PtCoGe, thin (010)-oriented layer, around 9 Å in thickness, indices relative to the ordered structure's axes, outermost Co exchanged for Ir by PBEsol → workfunction 5.2 eV
IrCo₂Al (space group P4/mmm), (110) surface plane, 9.2 Å slab by HSE06 → workfunction 4.3 eV
Ca₂Rh (space group I4/mcm), (101) surface plane, 11.5 Å slab by optB86b-vdW → workfunction 3.1 eV
Ba₂SnBi₂ (space group P4/mbm), (100) surface plane, 21.0 Å slab by r2SCAN → workfunction 2.9 eV